DFT results

NdCuOSe (P4/nmm) by DFT (r2SCAN) => heat of formation -2.1 eV/atom
rhombohedral Er-Pt compound Er$_3$Pt$_4$ (R$\bar{3}$) by DFT (r2SCAN) => heat of formation -1.4 eV/atom
ZrOSe (P4/nmm) by optB86b-vdW => heat of formation -2.5 eV/atom
rhombohedral B2 C6 Cs3 (R$\bar{3}$m) by r²SCAN+rVV10 => heat of formation -0.1 eV/atom
Si: the Si(001) surface with 3 F added, structure 6307ec by DFT (r2SCAN) => E$_{rel}$ (start = 0) -2.19 eV
Al2O3: α-Al2O3 with 1 C and 1 N added, and 1 Al and 2 O removed, structure 7372c2 by PBEsol => E$_{rel}$ (start = 0) 0.23 eV
B2 TmMg (Pm$\bar{3}$m), (100) facet by DFT (r2SCAN) => surface energy per unit area 1.1 J/m²
CaPt3S4 (Pm-3n) by r²SCAN+rVV10 => atomic volume 18 A^3/atom
orthorhombic La-Rh-Pb compound La$_2$Rh$_2$Pb (Cmmm), (010) facet by PET-MAD => MLIP molecular adsorption energy of N$_2$ (MLIP-relaxed structures) -0.51 eV
orthorhombic Na-Th-Ir compound NaThIr (Cmcm) by r²SCAN+rVV10 => heat of formation -0.5 eV/atom
CsPt3Ag2 (P6/mmm) by DFT (PBE) => atomic volume 21 A^3/atom
tetragonal LiGaSnO$_4$ (lithium gallium tin oxide) (P4$_1$22) by r²SCAN+rVV10 => m$_h$* along the heaviest direction 6.67 m_0, energy separation between the highest and second-highest valence bands at the VBM k-point 0.00 eV, smallest splitting between the lowest and next conduction bands near the conduction band minimum 2.20 eV, smallest energy separation to the next band among states near the valence band maximum 0.00 eV, energy separation between the CBM and the opposite-spin conduction band edge 0.00 eV, abs(E$_v$↑ − E$_v$↓) 0.00 eV
orthorhombic LiPb$_2$F$_5$ (lithium lead fluoride) (Cmc2$_1$) by hybrid DFT (HSE06) => calculated VBM–CBM gap 5.8 eV
orthorhombic Nd$_3$Cu$_4$Ge$_4$ (neodymium copper germanide) (Immm) by DFT (r2SCAN) => heat of formation -0.7 eV/atom
triclinic Li1 O9 P3 Sn1 (P$\bar{1}$) by DFT (r2SCAN) => electronic part of the relative permittivity at the r²SCAN level 2.92
CrZrO5 (P4/n) by hybrid DFT (HSE06) => calculated smallest valence-to-conduction band separation at the same k-point 2.25 eV